DFT results

rhombohedral Au6Zn8Ge (R-3, no. 148) / r²SCAN / interband ε2 (3 eV) 12 / interband ε2 (5 eV) 4.4
orthorhombic CaLa3Pt2 (Pmc21, no. 26) / r²SCAN / interband ε2 (3 eV) 5.8 / interband ε2 (5 eV) 9.0
orthorhombic NiPtZn2 (Pmmn, no. 59) / r²SCAN / interband ε2 (3 eV) 11 / interband ε2 (5 eV) 6.9
monoclinic CaY5Se6 (C2/m, no. 12) / r²SCAN / interband ε2 (3 eV) 1.1 / interband ε2 (5 eV) 6.5
orthorhombic Mg2Ag7Al2 (Imm2, no. 44) / r²SCAN / interband ε2 (3 eV) 9.3 / interband ε2 (5 eV) 2.8
trigonal CaAu2Zn2Ga (P-3m1, no. 164) / r²SCAN / interband ε2 (3 eV) 9.4 / interband ε2 (5 eV) 4.9
monoclinic Ca5Rh2Zn5 (C2/m, no. 12) / r²SCAN / interband ε2 (3 eV) 7.6 / interband ε2 (5 eV) 3.0
tetragonal SmFe2Ge2 (I4/mmm, no. 139) / r²SCAN / interband ε2 (3 eV) 10 / interband ε2 (5 eV) 10